Formula	Symmetry	Case	Functional	Remark	Result
Ca1 Mg1 Y2	-	(110) surface slab, roughly 8 angstroms thick, using the ordered phase's crystallographic axes, outermost calcium atoms replaced by sodium	PBEsol	-	work function 3.18 eV
CsIF6	R-3	(11-20) surface, 12.2 Å film	r2SCAN	-	E_vac − E_VBM 7.69 eV
Ag1 Al2 Au1 O4	P-6m2	germanium dopant on an aluminum site (Ge_Al), 1 out of 8	r²SCAN-L	doubtful: it includes the strain energy of another functional's geometry	ΔE_sub 4.91 eV
Ru3 V2 Zn1	P4/mmm	gold dopant on a ruthenium site (Au_Ru) (next to 6 Ru and 8 V), 1 out of 12	r2SCAN	-	density of states within about 0.4 eV of the Fermi energy 0.594 states/eV per atom
1T-TiSe2	P-3m1	silicon dopant on a selenium site (Si_Se), 1 out of 18	HSE06	-	density of states within about 0.4 eV of the Fermi energy 0.202 states/eV per atom
rock-salt InP	Fm-3m	hafnium dopant on an indium site (Hf_In), with 25% hafnium	r2SCAN	-	lattice constant a 5.456 Å; ⟨d⟩ from the doped site to its 6 NNs 2.728 Å
(11-20)-oriented Al2 N2 Ti3 V1 surface	P3m1	film thickness 4.4 Å	r²SCAN+D3(BJ)	-	density of states within about 0.2 eV of the Fermi energy 0.528 states/eV per atom
Co1 Hf5 In2 Zr1	Amm2	-	PBEsol	-	density of states within about 0.4 eV of the Fermi energy 1.015 states/eV per atom; ΔE_mix vs. P-62m Zr6CoIn2 and P-62m Hf6CoIn2 8.691 meV atom⁻¹
Br4 Hg1 In1 Pb1 Tl1	Cm	-	PBEsol+D3(BJ)	doubtful: it relaxed to a cell whose proportions differ from the given one's by over 8%	cell volume per atom 29.6 Å3/atom
(101)-oriented In2 Mg1 Po4 surface	I-42m	film thickness 17.1 Å	LDA	-	EA 4.48 eV
HfZrSnS6	R3	sheet, 1 layer	HSE12	-	EA 5.60 eV
Hf1 O4 Sn1	Pmmm	neutral vacant tin site (Va_Sn) (site 2 of 2), 24-atom supercell, elemental reference states	MACE-MPA-0+D3(BJ) (machine-learned potential)	-	defect formation enthalpy ΔHf 12.42 eV